Simulation summary

Formula	Case	Theory	Remark	Result
gaseous AlCl(NCO)	name: chloro(isocyanato)aluminium	binary-encounter-Bethe (BEB) theory on Hartree-Fock orbitals with an ωB97M-V threshold	not checked against measurements	total EI cross section (70 eV) 9.70 Å²; total EI cross section (100 eV) 9.50 Å²; total EI cross section (200 eV) 7.60 Å²; total EI cross section (500 eV) 4.50 Å²; total EI cross section (1000 eV) 2.74 Å²
amorphous Ga2O3	Ga atom (bonded to 5 O; to 4 O without the defect; 3.87 Å from the defect) at an O vacancy holding one H (charge -1; as H on metal; the missing O was bonded to 3 Ga; nearest metals Ga at 1.6 Å, Ga at 1.9 Å, Ga at 2.4 Å, Ga at 3.2 Å and Ga at 3.5 Å)	DFT (r2SCAN)	not checked against measurements; a learned potential made the glass; metals trap two of the electrons, and in HSE06 such forms are almost never as stable as charge +1; without the cell's charged background, about 0.2 eV higher per unit of positive charge; with the core hole its sign may differ	Ga 1s XPS binding energy shift (initial-state approximation) referenced to the mean of all Ga sites in the defect-free film -0.55 eV; initial-state ΔBE(Ga 1s) vs. the same atom without the defect -0.18 eV
CH4(ads) on Al-terminated CuAl2(001), θ phase	-	r2SCAN+rVV10//rev-vdW-DF2	the same calculation in rev-vdW-DF2 missed its lab check on binding energies	harmonic ΔG_ads at 200 °C, 10 Pa 0.66 eV; harmonic ΔG_ads at 300 °C, 10 Pa 0.81 eV; harmonic ΔG_ads at 400 °C, 10 Pa 0.95 eV
(001)-oriented polar orthorhombic Hf0.5Zr0.5O2 (space group Pca2_1) between short-circuited (110)-oriented tungsten electrodes	8 cation planes thick, ordered alloy, bcc W strained to fit the film, abrupt single-domain model, polarization counted from cubic fluorite, with Nb in place of all the outermost cations and 1/2 O added for each outermost cation at its top interface, polarized toward the top interface, at the interface that the polarization points away from	r2SCAN+rVV10	not checked against measurements	areal number density of film Hf to electrode W contacts 15.1 per nm²; shortest contact distance between film Hf and electrode W atoms 2.94 Å; interatomic distance averaged over Hf(film)···W(electrode) contacts 3.52 Å
wurtzite-type GaN with boron substituted on 16.7% of the cation sites	(0001)-oriented film at -2% biaxial strain, single Ga40B8N48 special quasirandom structure	DFT (r2SCAN)	not checked against measurements	ε⊥^S (static, E ⊥ c) 9.32; κ33 (static, fixed strain) 11.47
a-SiO2 with OH coverage of 4.1 nm⁻²	N atom (in a molecule with no bond to the surface; bonded to 2 C and Sn; one of 3 alike) of intact adsorbed Sn(NMe2)4, adsorbed at an areal density of 0.69/nm²	r2SCAN ΔSCF on r2SCAN+rVV10 geometries	its lab check passed, but had no case like this; one small patch, and a learned potential made the glass; the surface is metastable, as it has a lower form; at best metastable, as a reacted form is lower	EB(N 1s) (adsorbate-free surface E_vac = 0, calibrated to one experimental line) 404.08 eV
a-InGaZnO (In:Ga:Zn = 1:4:1)	O atom (bonded to 2 Ga and 2 Zn at 1.95 to 2.02 Å), pristine structure from quench run 2	LAK on r2SCAN geometries	such values missed their lab check; a learned potential made the glass	¹⁷O NMR quadrupolar coupling parameter C_Q 3.01 MHz
intermediate (IM) formed from SiH2(CH3)2 and SiH2 en route to the insertion product CH3SiH(CH3)SiH3 in the gas phase	singlet, with both the reactant and the product bonds	r2SCAN-D4//ωB97X-D3(BJ)	not checked against measurements	enthalpy relative to the separated reactants at 298 K -100.6 kJ/mol
reaction Mo((CH3)3CNH2)((CH3)3CN)(NH2)* → Mo((CH3)3CN)(NH2)* + (CH3)3CNH2* on Mo/N-terminated β-Mo2N(001)	-	rev-vdW-DF2	the saddle is mainly another motion than the bond's breaking	Mo-N bond length in the transition state (breaking bond) 3.26 Å; modulus of the imaginary harmonic frequency of the transition structure on a rigid slab 57 cm⁻¹; total net Bader charge of the adsorbed species in the TS geometry -0.61 e; E_ZPE(TS) − E_ZPE(IS) -0.10 eV
SiI3* on Si-terminated TiSi(210) (cell axes b < c < a)	-	rev-vdW-DF2	this method missed its lab check; an adsorbate has partly split; some starts fell apart, so it may be short-lived	formation energy relative to HI(g), SiH4(g) and H2(g) -4.25 eV
HfO2:Sr (Pca2₁, Sr on 6.25% of cation sites, 3.12% of O sites vacant for charge balance), dopants filling adjacent (010) cation planes in turn	variable-cell relaxation to zero stress, Hf30Sr2O62 supercell	DFT (PBEsol)	not checked against measurements	computed VBM–CBM gap (counting any defect levels) 3.43 eV
amorphous HfO2 with 6.7 OH per nm²	reaction [C6H13S]* + HfCp(NMe2)3 → NMe2* + [C6H13S]Hf(C5H5)(NMe2)2 (HfCp(NMe2)3 = (cyclopentadienyl)tris(dimethylamido)hafnium) at a full inhibitor layer of hexanethiol (bound by HexSH + OH* → C6H13S* + H2O; 4.2 per nm²), 1.19 nm² cell, gas at 10 Pa	transition-state theory on optB88-vdW//r2SCAN+rVV10	not checked against measurements; a higher saddle may lie on the way; from a constrained structure, not a true saddle; in the adsorbed product the ligand only bridges to the surface; one patch of a glass that a learned potential made; other bonds change too; the separated products may be too high; with estimated vibrations	base-10 logarithm of the per-site net rate in s⁻¹ at 150 °C, assuming no competing reactions -30.3; base-10 logarithm of the per-site net rate in s⁻¹ at 250 °C, assuming no competing reactions -25.9; base-10 logarithm of the per-site net rate in s⁻¹ at 350 °C, assuming no competing reactions -22.9
initially clean α-Al2O3(0001) surface with 2.9 O atoms per nm² each replaced by 2 Cl	removal of one surface atom as AlCl3(g), A = 1.37 nm² per surface cell	HSE06//r2SCAN+rVV10	not checked against measurements; an upper bound	ΔE_removal at the most favorable site found, with any ligands drawn from the surface 4.16 eV
protolytic elimination of HCl from InCl3 + HI to form InCl2I in the gas phase	-	transition-state theory with Eckart tunneling on ωB97M-V//ωB97X-D3(BJ)	this method missed its lab check on rates; overstated, as the saddle lies below the reactants	log₁₀ of the second-order rate constant (cm³ molecule⁻¹ s⁻¹) in the infinite-pressure limit at 100 °C -12.1; log₁₀ of the second-order rate constant (cm³ molecule⁻¹ s⁻¹) in the infinite-pressure limit at 200 °C -12.3; log₁₀ of the second-order rate constant (cm³ molecule⁻¹ s⁻¹) in the infinite-pressure limit at 300 °C -12.4; log₁₀ of the second-order rate constant (cm³ molecule⁻¹ s⁻¹) in the infinite-pressure limit at 400 °C -12.4
bare TiN(100)	pinacolborane adsorbed, 1.16 nm² cell	transition-state theory on r2SCAN+rVV10	not checked against measurements	Arrhenius Ea for molecular desorption at 250 °C 1.72 eV; log10 of the prefactor of molecular desorption in s⁻¹ at 250 °C 18.4; log10 of the molecular desorption rate constant in s⁻¹ at 150 °C -2.1; log10 of the molecular desorption rate constant in s⁻¹ at 250 °C 1.8; log10 of the molecular desorption rate constant in s⁻¹ at 350 °C 4.5; log10 of the molecular desorption rate constant in s⁻¹ at 450 °C 6.4
clean 2×1-reconstructed Si(001) surface	band of the twist of SiH2 bonded to Ge and Si (mixed with the rock of SiH3 bonded to Si; one mode per cell) at the reacting site after the step Si2H6(g) → Si2H5* + H* (at neighbouring atoms of two dimers in one row (bare Si and bare Ge)), A_cell = 2.4 nm²	rev-vdW-DF2	the product may have lower forms	ω_harm 643 cm⁻¹